formula & case & theory & remark & thermodynamic energy threshold E$_{thr}$ at 0 K [eV] \\
\hline
dissociative electron attachment to gas-phase HfFCl$_3$ yielding HfCl$_3$⁻ + F & - & B2GP-PLYP-D3(BJ)//ωB97X-D3(BJ) & not checked against measurements & 5.52 \\
gas-phase dissociative ionization e⁻ + SnF4(thf) → SnF3(thf) + F⁺ + 2 e⁻ & thf: tetrahydrofuran & r2SCAN-D4//ωB97X-D3(BJ) & not checked against measurements & 22.30 \\
dissociative electron ionisation of an isolated AlCl(OH2) molecule into Al(OH2)⁺, atomic chlorine and 2 outgoing electrons & - & B2GP-PLYP-D3(BJ)//ωB97X-D3(BJ) & not checked against measurements & 10.14 \\
gas-phase ion-pair formation e⁻ + TeH(NEtMe) → Te(NEtMe)⁺ + H⁻ + e⁻ & - & PBE0-D3(BJ)//ωB97X-D3(BJ) & not checked against measurements; a ground state's spin is unsure & 9.19 \\
the gas-phase ion-pair formation e⁻ + SiH2(nPr) → SiH2⁻ + nPr⁺ (rearranged) + e⁻ & - & CCSD(T)//ωB97X-D3(BJ) & not checked against measurements & 8.81 \\
the gas-phase dissociative electron attachment e⁻ + AsHF → AsF⁻ + H & - & PBE0-D3(BJ)//ωB97X-D3(BJ) & not checked against measurements & 1.75 \\
gas-phase dissociative ionization e⁻ + MoO(acac) → MoO⁺ + acac + 2 e⁻ & acac: acetylacetonato & r2SCAN-D4//ωB97X-D3(BJ) & not checked against measurements; a ground state's spin is unsure & 12.70 \\
gas-phase ion-pair formation e⁻ + Ru(EtCp)Et(CO)2 → Ru(EtCp)Et(CO)⁻ (rearranged) + CO⁺ + e⁻ & - & ωB97M-V//ωB97X-D3(BJ) & not checked against measurements & 14.91 \\
gas-phase dissociative ionization e⁻ + BMeBr → BMe⁺ + Br + 2 e⁻ & - & CCSD(T)//ωB97X-D3(BJ) & not checked against measurements & 12.01 \\
the gas-phase dissociative ionization e⁻ + RuCpMe → RuMe⁺ + Cp + 2 e⁻ & - & B2GP-PLYP-D3(BJ)//ωB97X-D3(BJ) & not checked against measurements; a ground state's spin is unsure & 11.62 \\
the gas-phase dissociative electron attachment e⁻ + ZnCl(StBu) → ZnCl⁻ + StBu & - & r2SCAN-D4//ωB97X-D3(BJ) & not checked against measurements & 1.29 \\
gas-phase dissociative electron attachment e⁻ + triaz → CH3CHNNNCH(CH3)2⁻ + CH3 & parent molecule: the neutral radical of the 1,3-diisopropyltriazenido ligand & B2GP-PLYP-D3(BJ)//ωB97X-D3(BJ) & not checked against measurements & 0.90 \\
e + SiH$_3$I → I + SiH$_3$+ + 2e (dissociative ionization, gas phase) & - & CCSD(T)//ωB97X-D3(BJ) & not checked against measurements & 11.16 \\
gas-phase dissociative ionization e⁻ + Mo(EtCp)(CO)2(NO) → Mo(EtCp)(CO)2⁺ (rearranged) + NO + 2 e⁻ & - & ωB97M-V//ωB97X-D3(BJ) & not checked against measurements; far from the other functionals; a ground state's spin is unsure & 9.65 \\
gas-phase ion-pair formation e⁻ + Ge(O)Me2 → Ge(O)Me⁻ + CH3⁺ + e⁻ & - & CCSD(T)//ωB97X-D3(BJ) & not checked against measurements & 10.59 \\
e + SiHBr$_2$ → H + SiBr$_2$+ + 2e (dissociative ionization, gas phase) & - & CCSD(T)//ωB97X-D3(BJ) & not checked against measurements & 11.27 \\